| compound | case | functional | remark | stable charge state at the a-InGaZnO4 VBM [e] | equilibrium charge state at EF = EC in a-InGaZnO4 [e] |
|---|---|---|---|---|---|
| V_O + S near the interface of a-SiO2 on a-InGaZnO4 | z = 3.3 Å into amorphous InGaZnO4, with z = 0 at interface 1 | HSE | one site in one model; shallow levels aren't counted; the passivant doesn't stay bonded at the defect; includes a wider rearrangement of the stack; a more oxidized form may be more stable | 6 | 0.00 |